Calculated properties

formula	space group	functional	remark	E_f [eV/atom]	experimental value
MgSbS2Br	C2/m	PET-OMAD-S (machine-learned potential)	-	-0.95	-
MgSiO3	C2/m, #12	GGA-PBEsol	-	-2.84	MgSiO3 (enstatite, Pbca): formation enthalpy = -3.2107 eV/atom (298 K)
AlIn5As6	P3m1, #156	r2SCAN+rVV10	-	-0.38	-
ordered Ti2In0.5Al0.5C	P-6m2, #187	OFR2	doubtful: it includes the strain energy of another functional's geometry	-0.80	-
SnBePAs	Cc, #9	LAK	-	-0.24	-
BaPbSnO4	Cmcm	LAK	doubtful: it includes the strain energy of another functional's geometry	-2.13	-
ScBiSe2Cl2	Cm	LDA	doubtful: it includes the strain energy of another functional's geometry	-1.34	-
GaPt2Mg4Si	P-6m2, #187	GGA-PBEsol	-	-0.65	-